First-principles data

DFT-PBE run on Ag, (0001)-oriented slab, about 10 Å thick, with indium in place of the outermost silver finished: calculated band gap = 0.00 eV
HSE06@PBE run on (11-20)-oriented LiRbO surface (space group P63/mmc, No. 194), 5.1 Å slab finished: calculated band gap = 2.55 eV